Q: What does DFT-r2SCAN give for a-Co81Hf10Zr9 (remark: a learned potential made the glass)?
A: The harmonic heat capacity (500 K) is 0.329 J/(g K) and the harmonic heat capacity (600 K) is 0.332 J/(g K).

Task: estimate the r2SCAN+rVV10 result for melt-quenched amorphous 73.3SiO2·22TiO2·4.7Al2O3 (remark: a learned potential made the glass).
Answer: harmonic heat capacity (100 K) 0.263 J/(g K), harmonic heat capacity (150 K) 0.410 J/(g K), harmonic heat capacity (200 K) 0.533 J/(g K), harmonic heat capacity (250 K) 0.635 J/(g K), harmonic heat capacity (300 K) 0.720 J/(g K) and harmonic heat capacity (400 K) 0.847 J/(g K)